Relaxed structures from a DFT study of Au on B's site at the As core of the 30° Shockley partial in BAs (F-43m)

They can include metastable forms and reference structures, such as a clean host or a free molecule. Learned potentials proposed many of the starting structures, and made any amorphous part.

The defect in the dipole's cell (As288AuB287), relaxed in r2SCAN:
576
Lattice="18.0959 -16.6167 0.8433 17.1672 16.6167 -0.6945 0 0 13.5337" pbc="T T T"
As 10.552 7.952 -0.267
B 12.526 8.636 -0.167
B 24.228 8.634 -0.17
B 14.583 3.111 -0.06
As 14.527 5.181 -0.113
As 20.388 5.17 -0.084
B 16.482 5.867 -0.088
B 22.324 5.859 -0.124
As 16.459 7.938 -0.099
As 22.289 7.915 -0.124
B 18.413 8.626 -0.09
As 12.541 10.719 -0.145
As 18.404 10.698 -0.067
B 14.515 11.397 -0.08
B 20.35 11.389 -0.077
As 18.506 2.41 -0.019
B 20.44 3.104 -0.042
As 14.566 13.472 -0.013
As 20.387 13.461 -0.036
B 16.54 14.167 0.012
As 10.914 -0.36 0.126
B 12.809 0.349 0.065
B 18.593 0.34 0.065
B 10.949 -2.448 0.21
B 22.657 -2.405 0.223
Au 9.019 -5.422 0.318
As 9.008 -3.068 0.281
As 24.712 -5.851 0.378
As 26.687 -3.016 0.423
B 26.682 -5.129 0.472
As 6.764 -5.965 0.628
B 5.159 -2.456 0.609
As 5.219 -0.353 0.746
B 28.706 -2.376 0.777
B 3.334 0.36 0.832
As 34.771 -0.356 0.975
B 32.856 0.351 1.021
As 3.54 2.442 1.009
B 5.543 3.128 1.086
As 28.854 -0.298 1.159
As 5.592 5.202 1.157
B 29.119 3.175 1.3
As 29.148 5.219 1.33
B 7.58 5.86 1.318
B 9.566 8.663 1.39
As 9.645 2.369 1.491
As 27.183 2.521 1.493
As 11.562 5.172 1.493
B 25.25 5.906 1.459
As 13.513 7.945 1.543
As 25.239 7.951 1.478
B 11.607 3.093 1.559
B 23.359 3.123 1.591
As 17.464 5.171 1.615
As 23.318 5.188 1.553
B 13.528 5.867 1.559
B 19.409 5.86 1.608
As 19.379 7.927 1.602
B 15.477 8.629 1.589
B 21.321 8.62 1.582
As 15.482 10.705 1.615
As 21.242 10.687 1.642
B 17.441 11.394 1.639
B 21.532 0.348 1.73
As 15.573 2.41 1.659
As 21.433 2.419 1.65
B 17.517 3.101 1.661
As 17.488 13.468 1.694
B 19.445 14.166 1.685
B 17.75 -13.474 1.846
As 8.065 -0.53 1.754
As 13.744 -0.366 1.791
As 19.601 -0.349 1.759
As 25.398 -0.294 1.756
B 9.896 0.312 1.793
B 15.675 0.337 1.764
As 15.793 -14.176 1.857
As 17.801 -11.403 1.906
B 19.763 -10.71 1.923
As 19.784 -8.636 1.946
B 15.876 -7.948 1.942
As 15.866 -5.88 1.926
B 17.808 -5.185 1.916
As 11.889 -3.162 1.921
As 17.755 -3.114 1.865
B 13.824 -2.444 1.866
B 19.699 -2.42 1.866
B 13.922 -10.706 1.959
As 13.932 -8.644 1.975
B 21.747 -7.947 1.99
As 21.743 -5.869 1.971
B 11.968 -5.235 1.988
B 23.703 -5.171 2.034
As 23.668 -3.091 1.965
B 8.046 -2.545 2.047
B 25.62 -2.357 2.023
As 25.695 -8.657 2.138
B 10.063 -8.085 2.144
As 27.677 -5.853 2.208
B 27.168 0.568 2.178
As 10.127 -6.096 2.297
B 5.975 -5.242 2.318
As 6.103 -3.187 2.256
B 29.661 -5.194 2.379
B 6.328 0.341 2.429
As 29.704 -3.114 2.453
B 31.707 -2.443 2.53
As 2.377 -0.357 2.507
B 0.46 0.351 2.554
As 31.904 -0.359 2.699
B 30.028 0.343 2.78
As 6.546 2.402 2.771
As 30.084 2.443 2.933
B 8.574 3.032 3.088
B 26.208 3.278 3.149
As 8.577 5.141 3.054
As 26.211 5.279 3.147
B 10.553 5.855 3.149
B 28.188 5.866 3.066
As 10.552 7.953 3.118
B 12.525 8.637 3.22
B 24.258 8.621 3.193
As 12.537 10.723 3.244
As 12.617 2.399 3.299
As 24.326 2.454 3.286
B 14.57 3.1 3.326
B 20.449 3.106 3.34
As 14.52 5.173 3.271
As 20.399 5.174 3.298
B 16.476 5.862 3.297
B 22.339 5.87 3.256
As 16.454 7.934 3.287
As 22.312 7.933 3.253
B 18.406 8.624 3.298
As 18.385 10.697 3.335
B 14.511 11.398 3.31
B 20.318 11.388 3.334
B 18.614 0.342 3.443
B 24.361 0.366 3.395
As 18.514 2.412 3.363
As 14.559 13.473 3.378
As 20.397 13.462 3.352
B 16.532 14.167 3.404
As 18.7 -14.176 3.527
B 16.762 -2.424 3.542
As 10.805 -0.399 3.538
As 16.681 -0.353 3.46
As 22.477 -0.337 3.46
B 12.738 0.328 3.469
B 14.851 -13.47 3.577
B 20.675 -13.473 3.552
As 14.887 -11.403 3.63
As 20.734 -11.401 3.616
B 16.836 -10.709 3.609
As 16.851 -8.639 3.629
B 18.804 -7.946 3.633
As 18.794 -5.874 3.618
B 14.897 -5.195 3.623
B 20.745 -5.183 3.641
As 14.826 -3.127 3.564
As 20.697 -3.112 3.584
B 10.919 -2.467 3.618
B 22.643 -2.406 3.61
B 22.709 -10.717 3.68
As 22.735 -8.635 3.699
B 12.957 -7.968 3.683
As 12.964 -5.901 3.67
As 9.011 -3.19 3.747
As 11.035 -8.731 3.789
B 24.708 -7.949 3.795
As 24.715 -5.852 3.76
B 9.022 -5.265 3.818
As 26.702 -3.031 3.8
As 7.067 -5.94 3.909
B 26.689 -5.136 3.852
B 5.189 -2.468 3.995
B 27.229 0.56 4.003
B 28.734 -2.394 4.139
As 5.325 -0.38 4.108
B 3.401 0.347 4.189
As 34.746 -0.356 4.385
As 28.987 -0.324 4.42
B 32.826 0.348 4.435
As 3.554 2.433 4.385
B 5.553 3.114 4.459
As 5.597 5.193 4.536
As 27.216 2.507 4.727
B 29.143 3.168 4.66
As 29.161 5.202 4.716
B 7.582 5.856 4.699
B 9.564 8.663 4.775
As 9.619 2.354 4.88
B 11.593 3.081 4.943
As 11.556 5.164 4.878
As 23.319 5.194 4.944
B 13.523 5.86 4.942
B 25.251 5.91 4.868
As 13.51 7.939 4.926
As 25.239 7.957 4.87
As 25.524 -0.281 5.016
As 15.578 2.411 5.039
As 21.43 2.421 5.042
B 17.521 3.104 5.042
B 23.354 3.128 4.981
As 17.468 5.173 4.996
B 19.414 5.863 4.989
As 19.388 7.93 4.982
B 15.475 8.626 4.974
B 21.334 8.618 4.957
As 15.478 10.701 5.004
As 21.321 10.68 4.982
B 17.433 11.391 5.029
B 15.688 0.34 5.133
B 21.514 0.349 5.138
As 17.492 13.465 5.076
B 19.452 14.166 5.066
As 15.787 -14.178 5.248
B 17.746 -13.475 5.236
As 17.754 -3.114 5.249
B 13.842 -2.436 5.247
As 13.765 -0.363 5.155
As 19.59 -0.348 5.161
B 9.794 0.298 5.229
As 17.801 -11.404 5.291
B 13.927 -10.707 5.341
B 19.762 -10.709 5.308
As 19.786 -8.635 5.33
B 15.88 -7.948 5.327
As 15.872 -5.88 5.312
B 17.813 -5.184 5.302
As 11.916 -3.15 5.303
As 23.682 -3.08 5.342
B 19.696 -2.419 5.252
As 13.937 -8.645 5.36
B 21.75 -7.943 5.374
As 21.75 -5.864 5.352
B 11.953 -5.218 5.352
B 23.712 -5.164 5.414
B 25.646 -2.345 5.387
As 25.695 -8.66 5.521
B 10.03 -7.999 5.46
As 10.019 -5.946 5.465
B 8.04 -2.57 5.517
As 27.672 -5.852 5.595
B 6.101 -5.261 5.625
As 6.109 -3.21 5.649
B 29.653 -5.188 5.769
As 29.69 -3.104 5.849
B 31.687 -2.437 5.922
As 8.03 -0.563 5.891
As 2.406 -0.358 5.87
B 6.228 0.337 5.851
B 0.491 0.351 5.92
As 31.806 -0.348 6.114
B 29.858 0.371 6.205
As 6.527 2.399 6.162
As 30.039 2.445 6.327
As 8.572 5.141 6.44
B 28.182 5.896 6.424
B 8.566 3.034 6.475
B 26.271 3.114 6.519
As 26.245 5.197 6.52
B 10.55 5.853 6.533
As 10.55 7.95 6.5
B 22.337 5.877 6.64
As 22.317 7.938 6.635
B 12.524 8.635 6.601
B 24.259 8.638 6.572
As 12.536 10.718 6.624
B 24.513 0.382 6.743
As 12.628 2.403 6.678
As 18.51 2.414 6.748
As 24.349 2.441 6.661
B 14.578 3.105 6.707
B 20.445 3.111 6.725
As 14.525 5.177 6.654
As 20.398 5.179 6.682
B 16.481 5.865 6.679
As 16.46 7.936 6.669
B 18.415 8.624 6.678
As 18.415 10.696 6.703
B 14.507 11.396 6.69
B 20.371 11.383 6.69
As 20.396 13.455 6.732
As 16.666 -0.351 6.847
As 22.561 -0.335 6.821
B 12.799 0.332 6.832
B 18.595 0.343 6.831
As 14.563 13.471 6.755
B 16.536 14.168 6.78
As 18.711 -14.176 6.906
B 20.685 -13.477 6.93
As 14.829 -3.121 6.947
B 16.763 -2.422 6.926
As 10.904 -0.387 6.901
B 14.829 -13.479 6.965
As 14.883 -11.408 7.014
As 20.738 -11.403 6.997
B 16.835 -10.713 6.992
As 16.856 -8.642 7.011
B 18.808 -7.945 7.016
As 12.942 -5.893 7.034
As 18.809 -5.872 6.996
B 14.883 -5.191 6.994
B 20.757 -5.179 7.021
As 20.707 -3.105 6.964
B 10.941 -2.473 7
B 22.658 -2.404 6.989
B 22.713 -10.722 7.06
As 11.008 -8.663 7.134
As 22.736 -8.638 7.081
B 12.952 -7.959 7.058
As 24.712 -5.851 7.145
As 9.053 -3.286 7.136
B 24.708 -7.949 7.178
B 9.054 -5.306 7.157
B 26.682 -5.129 7.239
As 26.686 -3.017 7.19
As 7.089 -5.935 7.287
B 5.172 -2.474 7.378
B 28.705 -2.376 7.545
As 5.223 -0.371 7.51
B 3.339 0.354 7.597
As 34.768 -0.356 7.742
B 32.854 0.35 7.789
As 3.545 2.437 7.776
B 5.551 3.114 7.85
As 28.852 -0.299 7.928
As 5.595 5.193 7.922
B 29.12 3.171 8.064
As 29.152 5.216 8.088
B 7.58 5.858 8.084
B 25.256 5.916 8.222
As 25.245 7.965 8.233
B 9.565 8.663 8.157
As 9.647 2.367 8.257
As 27.182 2.523 8.262
B 11.608 3.093 8.325
As 11.563 5.171 8.259
As 23.325 5.198 8.319
B 13.528 5.866 8.325
As 13.513 7.944 8.309
B 21.343 8.624 8.34
As 15.577 2.414 8.425
As 21.437 2.424 8.417
B 17.521 3.106 8.427
B 23.362 3.131 8.357
As 17.47 5.176 8.381
B 19.418 5.867 8.374
As 19.395 7.934 8.365
B 15.477 8.629 8.355
As 15.482 10.704 8.379
As 21.34 10.686 8.362
B 17.441 11.393 8.398
B 19.445 14.165 8.446
As 8.092 -0.563 8.499
As 19.605 -0.345 8.525
As 25.398 -0.292 8.524
B 15.682 0.344 8.529
B 21.536 0.353 8.496
As 17.488 13.467 8.458
As 15.794 -14.177 8.624
B 17.751 -13.474 8.613
As 17.763 -3.111 8.628
B 13.848 -2.43 8.635
B 19.704 -2.416 8.631
As 13.753 -0.358 8.557
B 9.904 0.315 8.558
As 17.803 -11.403 8.673
B 13.925 -10.707 8.721
B 19.764 -10.71 8.69
As 13.94 -8.646 8.731
As 19.786 -8.636 8.713
B 15.884 -7.947 8.702
As 15.895 -5.878 8.671
As 21.744 -5.868 8.737
B 11.97 -5.209 8.733
B 17.827 -5.182 8.67
As 11.924 -3.141 8.692
As 23.669 -3.09 8.732
B 10.034 -7.984 8.847
B 21.748 -7.946 8.756
As 10.033 -5.93 8.812
B 23.704 -5.17 8.802
B 8.07 -2.57 8.817
B 25.62 -2.355 8.791
As 25.694 -8.659 8.904
B 27.167 0.571 8.947
As 27.674 -5.854 8.976
B 6.125 -5.251 9.015
As 6.128 -3.198 9.022
B 29.658 -5.194 9.147
As 29.702 -3.114 9.221
B 6.344 0.319 9.176
B 31.704 -2.442 9.297
As 2.375 -0.358 9.27
B 0.46 0.351 9.319
As 31.902 -0.358 9.466
B 30.027 0.345 9.547
As 6.555 2.389 9.534
As 30.084 2.446 9.699
As 8.578 5.142 9.82
B 28.185 5.898 9.796
B 8.578 3.034 9.853
B 26.209 3.292 9.916
As 26.212 5.298 9.912
B 10.554 5.856 9.915
As 10.552 7.954 9.884
As 14.524 5.178 10.037
B 22.347 5.881 10.023
As 22.325 7.944 10.019
B 12.525 8.638 9.986
B 24.273 8.639 9.958
As 12.537 10.723 10.009
As 12.622 2.407 10.065
As 18.519 2.418 10.13
As 24.328 2.462 10.052
B 14.575 3.106 10.092
B 20.454 3.112 10.107
As 20.406 5.181 10.064
B 16.48 5.865 10.062
As 16.46 7.937 10.05
B 18.414 8.626 10.057
As 18.406 10.697 10.075
B 14.512 11.399 10.074
B 20.35 11.39 10.052
As 14.559 13.475 10.144
As 20.4 13.462 10.106
As 16.688 -0.346 10.226
As 22.478 -0.334 10.227
B 12.747 0.339 10.235
B 18.62 0.348 10.209
B 24.362 0.371 10.162
B 16.532 14.168 10.168
As 18.701 -14.175 10.293
B 14.851 -13.468 10.343
B 20.676 -13.474 10.316
B 14.94 -5.187 10.349
As 14.847 -3.117 10.325
B 16.776 -2.416 10.307
As 10.815 -0.383 10.303
As 14.888 -11.401 10.395
As 20.734 -11.401 10.382
B 16.836 -10.708 10.374
B 22.709 -10.718 10.443
As 16.853 -8.637 10.394
B 12.974 -7.956 10.432
B 18.805 -7.945 10.399
As 13.034 -5.89 10.37
As 18.796 -5.873 10.383
B 20.747 -5.182 10.408
As 20.698 -3.11 10.351
B 10.936 -2.448 10.382
B 22.644 -2.404 10.377
As 11.036 -8.681 10.493
As 22.735 -8.635 10.464
As 24.714 -5.852 10.528
B 9.066 -5.226 10.507
As 9.023 -3.157 10.52
B 24.708 -7.949 10.562
B 26.687 -5.136 10.62
As 26.701 -3.03 10.567
As 7.112 -5.924 10.692
B 5.186 -2.47 10.754
B 27.229 0.566 10.771
B 28.733 -2.392 10.906
As 5.326 -0.379 10.864
B 3.401 0.349 10.947
As 3.554 2.435 11.149
As 34.746 -0.355 11.15
As 28.985 -0.32 11.187
B 32.826 0.35 11.201
B 5.552 3.117 11.217
As 5.597 5.196 11.297
B 29.138 3.186 11.417
As 27.215 2.515 11.491
As 29.154 5.229 11.466
B 7.582 5.857 11.464
B 9.565 8.664 11.542
As 9.625 2.373 11.646
As 11.56 5.171 11.644
B 25.258 5.941 11.64
As 25.252 8.002 11.643
B 11.599 3.092 11.71
B 23.358 3.137 11.748
As 23.324 5.206 11.712
B 13.527 5.865 11.709
As 13.514 7.943 11.692
As 19.389 7.933 11.746
B 15.479 8.628 11.737
B 21.336 8.624 11.721
As 21.291 10.69 11.727
As 25.525 -0.278 11.783
As 15.581 2.417 11.805
As 21.433 2.426 11.809
B 17.524 3.107 11.808
As 17.469 5.176 11.762
B 19.415 5.865 11.755
As 15.486 10.703 11.762
B 17.446 11.393 11.781
As 17.493 13.467 11.838
B 19.451 14.165 11.826
As 13.773 -0.352 11.921
As 19.592 -0.346 11.929
B 15.695 0.347 11.899
B 21.516 0.353 11.906
As 15.786 -14.176 12.015
B 17.746 -13.473 12.002
As 10.273 -5.971 11.963
B 12.104 -5.204 12.04
As 17.756 -3.112 12.018
B 13.859 -2.424 12.009
B 19.698 -2.418 12.02
B 9.803 0.324 11.99
As 17.799 -11.402 12.058
B 13.926 -10.7 12.103
B 19.761 -10.708 12.074
As 13.936 -8.64 12.12
As 19.784 -8.633 12.097
B 15.88 -7.945 12.09
B 21.748 -7.943 12.14
As 15.871 -5.877 12.072
As 21.746 -5.864 12.121
B 17.811 -5.183 12.067
As 11.941 -3.136 12.055
As 23.682 -3.079 12.11
B 10.072 -7.995 12.201
B 23.71 -5.163 12.182
B 7.997 -2.453 12.215
B 25.645 -2.343 12.154
As 25.695 -8.659 12.287
As 27.673 -5.851 12.362
B 6.062 -5.239 12.393
As 6.098 -3.187 12.416
B 29.654 -5.187 12.535
As 29.69 -3.102 12.616
As 8.007 -0.485 12.611
As 2.409 -0.357 12.632
B 6.202 0.38 12.617
B 31.687 -2.435 12.689
B 0.492 0.351 12.685
As 31.805 -0.344 12.88
As 6.514 2.425 12.932
B 29.857 0.379 12.969
As 30.035 2.458 13.089
B 8.563 3.04 13.242
As 8.572 5.145 13.207
B 28.186 5.902 13.189
B 26.271 3.12 13.285
As 26.247 5.205 13.287
B 10.552 5.856 13.3
As 12.634 2.415 13.445
As 24.35 2.443 13.427
B 24.513 0.383 13.51
As 16.664 -0.353 13.615
As 22.56 -0.335 13.588
As 18.711 -14.175 13.672
B 14.828 -13.475 13.731
B 20.683 -13.474 13.695
As 14.824 -3.124 13.717
As 20.704 -3.106 13.733
B 16.759 -2.424 13.696
As 14.878 -11.404 13.78
As 20.737 -11.402 13.762
B 16.831 -10.71 13.759
B 22.712 -10.721 13.825
As 16.85 -8.638 13.779
As 22.735 -8.637 13.847
B 12.959 -7.962 13.826
B 18.803 -7.945 13.784
As 12.947 -5.899 13.803
As 18.796 -5.872 13.768
B 14.882 -5.194 13.767
B 20.749 -5.18 13.792
As 11.018 -8.661 13.904
B 24.708 -7.949 13.945
